t-HfO2 (110) slab in vacuum (P42/nmc, 4 cation layers), indexing cell 3.6 Å × 3.6 Å × 5.2 Å, H2O uptake of 2 per 26 Å² per side
functional: r2SCAN on r2SCAN+rVV10 geometries
remark: not checked against measurements; sensitive to the arrangement of H
abs. face-to-face vacuum-level offset: 0.00 eV

gas-phase dissociation Nb(NtBu)F3 → NbF3 + NtBu
functional: PBE0-D3(BJ)//ωB97X-D3(BJ)
remark: not checked against measurements; a ground state's spin is unsure
BDE(0 K): 5.52 eV

the reaction BO* → B* + O* on Si-terminated C54-TiSi2(111)
functional: RPBE//rev-vdW-DF2
remark: not checked against measurements; the surface itself rearranges
Δ_rE for separately adsorbed species: -0.09 eV

gas-phase reaction GeBr3 → GeBr2 + Br
functional: a collision-limit estimate on ωB97M-V//PBE0-D3(BJ)
remark: not checked against measurements
common logarithm of an upper bound on the high-pressure-limit rate constant in s⁻¹ at 200 °C: 1.7
common logarithm of an upper bound on the high-pressure-limit rate constant in s⁻¹ at 300 °C: 4.3
common logarithm of an upper bound on the high-pressure-limit rate constant in s⁻¹ at 400 °C: 6.1

silicon (100) surface in the 2×1 reconstruction with one fluorine atom at each end of every dimer, etch step (*Si)2(*SiF)CF + F2(g) → (*Si)2CF2 + *SiF2 (F2 breaking the C-Si dimer bond; C in place of the reacting Si atom), computational cell spanning 1.18 nm² in the surface plane
functional: r2SCAN+rVV10
vibrational zero-point correction to the product energy with respect to the infinitely separated reactants: 0.09 eV

a-SiO2 with a surface OH coverage of 4.1 per nm², reaction O-H* + PCl3 → O-PCl2* + HCl, cell footprint 1.45 nm²
functional: HSE06-D3(BJ)//r2SCAN+rVV10
remark: not checked against measurements; one patch of a glass that a learned potential made; the slab has a lower form
reaction energy from the separated reactants to the adsorbed products: -0.49 eV
reaction energy between isolated reactants and isolated products: -0.13 eV
energy cost of desorbing the volatile by-product: 0.36 eV

2H-WSe2 in P63/mmc, interstitial H
functional: DD-RSH-CAM
r_min(H–W), charge state q = +1: 1.91 angstrom
r_min(H–W), charge state q = 0: 1.86 angstrom

low-density amorphous InGaZnO4 (5.53 g/cm³), O atom (bonded to 3 Ga at 1.85 to 2.02 Å), undefected host, quenched structure no. 8
functional: r2SCAN
remark: such values missed their lab check; a learned potential made the glass
¹⁷O quadrupolar coupling constant C_Q: 5.41 MHz
quadrupolar asymmetry parameter η_Q: 0.43

fluorine substituting for oxygen in amorphous indium gallium oxide with In:Ga = 1:5, O site, pre-defect bonds to Ga of 1.85/1.85/1.89 Å, E_F = E_C, vs. ½F2 and ½O2
functional: HSE06
remark: a learned potential made the glass; not checked against measurements; one site in one model; the ion has left its site, so it's more like an interstitial near a neutral vacancy
E^f (q = -1): 0.80 eV

cuprite (cuprous oxide), Cr_i defect
functional: HSE06
remark: a lower state may be missing; the guest may have taken a host atom's site; spin-orbit coupling matters here, and is left out; less sure for a partly filled d or f shell; this method missed its lab check
E(+1/+2) - E_VBM: 0.35 eV
E_CBM - E(+1/+2): 1.68 eV
E(0/+1) - E_VBM: 1.32 eV
E_CBM - E(0/+1): 0.71 eV

OSG (SiCOH) with two methyl groups per three Si atoms (modeled as Si27C18O45H54), reaction Si-CH3 + H2O → Si-OH + CH4 of one molecule with one Si-CH3 bond, one representative site, d(Si–C) = 1.84 Å, attacked Si bound to 3 O + 1 C, leaving C to 3 H + 1 Si, ∠Si–C–X = 109°, 110°, 113°
functional: rev-vdW-DF2 on r2SCAN+rVV10 geometries
remark: the same calculation in r2SCAN+rVV10 missed its lab check on reaction energies; the glass is a bond-switching model
overall reaction energy from the separated molecule and glass to the reacted glass and gaseous by-product (negative if exothermic): -1.05 eV

NbSe3 (niobium triselenide) in P2_1/m, DFT-r2SCAN optimised structure, b_0 < a_0 < c_0
functional: HSE06 + Boltzmann transport with a constant mean free path
remark: not checked against measurements; without dispersion, so weakly bound layers or chains may lie too far apart
transverse orbital magnetoresistance ratio averaged over three axes for field times mean free path of 100 T nm: 2.9 %
transverse orbital magnetoresistance ratio averaged over three axes for field times mean free path of 1000 T nm: 170 %
orbital magnetoresistance with field parallel to current (average of three axes, B times mean free path = 100 T nm): 0.98 %
orbital magnetoresistance with field parallel to current (average of three axes, B times mean free path = 1000 T nm): 26 %

perovskite SrTiO3 with 1 Y and 1 Ta both substituting for Ti per 4 formula units, most stable configuration found, fully relaxed, P1 symmetry, pseudocubic a ≤ b ≤ c
functional: LDA
remark: the same calculation in PBEsol on the r2SCAN+rVV10 structure missed its lab check
high-frequency dielectric constant along a: 5.13
clamped-ion permittivity along the b axis: 5.00
high-frequency relative permittivity parallel to the c axis: 5.01

gas-phase reaction CH3I → CH3 + I
functional: r2SCAN-D4//PBE0-D3(BJ)
bond dissociation enthalpy, ΔH_298: 215.7 kJ mol⁻¹

the gas-phase dissociative electron attachment e⁻ + AlMe3(py) → AlMe2(py) + CH3⁻, py: pyridine
functional: PBE0-D3(BJ)//ωB97X-D3(BJ)
remark: not checked against measurements
minimum energy thermochemically required for the reaction at 0 K: 3.04 eV

layered hexagonal (held flat) Al0.67Sc0.33N with Gd on 16.7% of the cation sites, stress-free, one quasi-random Al24Sc16Gd8N48 cell
functional: LDA
remark: not checked against measurements
cell parameter a: 3.517 angstrom
c: 4.453 angstrom

an isolated pair of neutral Se and Hf atoms, lowest electronic state found, relative to the separate atoms
functional: scalar-relativistic Hartree-Fock
remark: not checked against measurements; lacks spin-orbit coupling, which matters here
two-body interaction energy at 1 Å separation: 196.0 eV
two-body interaction energy at 1.1 Å separation: 126.3 eV
two-body interaction energy at 1.2 Å separation: 82.54 eV
two-body interaction energy at 1.3 Å separation: 54.55 eV
two-body interaction energy at 1.4 Å separation: 36.46 eV
two-body interaction energy at 1.5 Å separation: 23.36 eV

Mo2N (dimolybdenum nitride) in I4_1/amd, vacancy-mediated migration of Ru, substitutional on the Mo site, paired with V_Mo
functional: HSE06 on r2SCAN geometries
remark: not checked against measurements; the host's order may not be its lowest; the perfect host can distort, which makes this less sure; a lower path may be missing; a hybrid on so coarse a k-mesh is unreliable in a metal; activation energies built on it missed their lab check
activation energy for migration within the (001) plane: 2.88 eV

AlMo3 in Pm-3n, hop of a host Mo atom into an adjacent Mo vacancy, hop length 2.47 Å, hop vector (0.5, 0, 0) in units of the lattice vectors a, b, c
functional: r2SCAN
remark: not checked against measurements
migration energy E_m: 1.51 eV

an isolated pair of neutral Sb and Lu atoms, lowest electronic state found
functional: scalar-relativistic r2SCAN
energy of the next electron configuration found above the lowest at 0.4 Å separation: 0.63 eV
energy of the next electron configuration found above the lowest at 0.45 Å separation: 0.22 eV
energy of the next electron configuration found above the lowest at 0.5 Å separation: 0.39 eV
energy of the next electron configuration found above the lowest at 0.6 Å separation: 0.43 eV
energy of the next electron configuration found above the lowest at 0.7 Å separation: 0.01 eV
energy of the next electron configuration found above the lowest at 0.8 Å separation: 0.07 eV

a-In–Ga–Zn–O with cation ratio In:Ga:Zn = 2:1:2, In atom (bonded to 5 O; to 6 O without the defect; 2.54 Å from the defect) at an O vacancy (charge 0; the missing O was bonded to 3 In; nearest metals In at 1.8 Å, In at 1.9 Å, In at 2.5 Å, In at 3.2 Å and Zn at 3.5 Å)
functional: HSE06 on r2SCAN geometries
remark: such values missed their lab check, which had only other elements; a learned potential made the glass
¹¹⁵In NMR quadrupolar coupling parameter C_Q: -333 MHz

the gas-phase dissociative electron attachment e⁻ + MoPhF5 → MoPhF4 + F⁻
functional: ωB97M-V//ωB97X-D3(BJ)
remark: not checked against measurements
minimum energy thermochemically required for the reaction at 0 K: -0.44 eV

the gas-phase dissociation CH3OO → O2 + CH3, parent molecule: methylperoxyl radical
functional: PBE0-D3(BJ)//ωB97X-D3(BJ)
remark: not checked against measurements
BDE(0 K): 1.24 eV

bare W(100), one impact of a neutral 8 eV He atom, incident along the normal, on a line that passes 1.18 Å from W at the top and 1.37 Å from W 1.5 Å below the top, slab at 0 K
functional: r2SCAN molecular dynamics
remark: one trajectory, not a mean
deepest penetration of the helium projectile beneath the uppermost slab atom (negative if it stays above that atom): 0.24 angstrom
r_min(projectile–W) over the trajectory: 1.38 angstrom
max. recoil energy (target W atoms): 0.39 eV

the Σ7 (111) twist grain boundary in fcc Ir
functional: r2SCAN
nearest-neighbour Ir–Ir spacing (minimum): 2.55 angstrom

Ru segregant at the N-terminated Cu(111)/TiN(111) coincidence interface, area per solute 0.66 nm², supercell with 4:3 surface cells, rotation angle 30°, in-plane strains in TiN of -2.4% and -2.4%
functional: r2SCAN
remark: not checked against measurements; an idealized interface, with no sites tried inside the TiN; the two sides sheared, so it depends on the coverage
fracture-surface segregation energy of a solute in Cu, from a bulk substitutional site to the Cu fracture surface, negative if bound: 0.15 eV

polar orthorhombic (space group No. 29) HfO2 co-substituted with Gd (3.12% of cation sites) and Sc (3.12% of cation sites) plus compensating O-site vacancies (1.56% of O sites), fully relaxed, single Hf30GdScO63 SQS
functional: r2SCAN
⟨ε^S⟩, static relative permittivity: 21.5
static dielectric constant along the long a axis at fixed strain: 19.1
ε_22^S (static): 23.1
static dielectric constant along the polar c axis at fixed strain: 22.4

gas-phase bond fission of WSCl2 yielding WCl2 + S
functional: r2SCAN-D4//ωB97X-D3(BJ)
remark: not checked against measurements; a ground state's spin is unsure
BDE(0 K): 5.74 eV

single Y atom inserted into an amorphous SiN:H network with 20 at.% H, E_F = E_CBM − E_g/2
functional: r2SCAN+rVV10 on r2SCAN geometries
remark: not checked against measurements; the glass is a bond-switching model
preferred charge state: 1 e

gaseous SbEt, name: ethylantimony
functional: CCSD(T)//ωB97X-D3(BJ)
remark: not checked against measurements
ionisation energy (vertical): 7.91 eV
adiabatic ionization energy: 7.85 eV
vertical electron affinity EA_v: 0.98 eV
AEA: 1.05 eV
first VDE of the corresponding monoanion: 1.02 eV

IrCl(CO)3_ads + SiH3_ads → Ir(CO)3_ads + SiH3Cl_ads over IrSi(011) with Si termination (cell axes b < a < c)
functional: RPBE//rev-vdW-DF2
remark: only an estimate, as no saddle converged; further bonds break past the saddle
E_TS − E_IS, with the reactants adsorbed separately as the initial state: 1.04 eV

bare Pt(111) slab, full inhibitor layer of acetic acid (bound by AcOH → C2H3O2* + ½ H2), in-plane cell area 1.67 nm², areal density of 7.2 molecules/nm²
functional: RPBE//r2SCAN+rVV10
remark: r2SCAN+rVV10 missed its lab check on layers' densities and losses
average reaction energy per molecule: 0.93 eV
reaction energy for returning the most weakly bound molecule to the layer: 1.75 eV